{"compound": "VMo₄Si₁₀", "space_group": "I4/mmm", "system": "+0.8% uniaxial strain along [001]", "method": "PBEsol", "mean transverse strain [%]": -0.148}
{"compound": "Y₂Ni₃PCl", "space_group": "R3m", "system": "+1% uniaxial strain along [0001]", "method": "PBE", "mean transverse strain [%]": -0.374}